compound	space group	case	method	remark	result
AgMoO2(PO4)	P21/c	niobium dopant on a molybdenum site, site 4e at 0.38 0.6 0.13	r2SCAN with HSE06 band edges	-	unpaired electrons (charge +1) 0.00
Ca2BiVO6	Cmc21	N on O's site, site 4a at 0 0.05 0.32	r2SCAN with HSE06 band edges	-	unpaired electrons (charge 0) 1
BaZn3Sn4O12	Im-3	tin vacancy	r2SCAN with HSE06 band edges	-	unpaired electrons (charge +4) 2; unpaired electrons (charge +2) 2; unpaired electrons (charge +1) 1; unpaired electrons (charge 0) 0.00; unpaired electrons (charge -4) 0.00
scheelite LuNbO4	I41/a	Lu vacancy	r2SCAN with HSE06 band edges	further charges may be stable	unpaired electrons (charge +1) 0.00; unpaired electrons (charge 0) 1
scheelite-type YVO4	I41/a	V vacancy	r2SCAN with HSE06 band edges	-	unpaired electrons (charge +3) 2
Ba3(BO3)As	P63/mmc	Fe on Ba's site, site 2b at 0 0 0.25	r2SCAN with HSE06 band edges	-	unpaired electrons (charge 0) 4; unpaired electrons (charge -1) 3; unpaired electrons (charge -2) 2
CaSc2TiO6	R3	calcium vacancy	r2SCAN with HSE06 band edges	-	unpaired electrons (charge +1) 1; unpaired electrons (charge 0) 0.00
PdSeO4	C2/c	interstitial O	r2SCAN with HSE06 band edges	-	unpaired electrons (charge 0) 2
Sr2ZnPdO5	Cmc21	palladium-on-zinc antisite	r2SCAN with HSE06 band edges	-	unpaired electrons (charge +2) 0.00
CuTiPSe5	P-1	selenium self-interstitial	r2SCAN+rVV10 with HSE06 band edges	-	unpaired electrons (charge -2) 2
Mg3WO6	R-3	tungsten-on-magnesium antisite	r2SCAN with HSE06 band edges	further charges may be stable	unpaired electrons (charge 0) 2
Ba3Sb2O	Pbam	carbon dopant on an oxygen site	r2SCAN+rVV10 with HSE06 band edges	further charges may be stable	unpaired electrons (charge 0) 2